DFT results

Formula & System & Method & on-site force constant of C along the softest direction [eV/Å²] & C self-force constant in the principal direction of intermediate stiffness [eV/Å²] & C self-force constant along the stiffest principal axis [eV/Å²] \\
\hline
rutile SnO$_2$ & C replacing O (CO), q = +4, C displaced from the lattice site on relaxation, similar to a vacancy–interstitial complex & DFT (r2SCAN) & 22.0 & 61.7 & 66.4 \\